RPBE gives HfTiSi2 [Cmmm] (at 20 GPa) (remark: doubtful) an avg. Fermi velocity v_F of 4.765 10⁵ m/s. rSCAN gives MgSi3 [P-6m2, No. 187] (remark: doubtful) an avg. Fermi velocity v_F of 11.44 10⁵ m/s.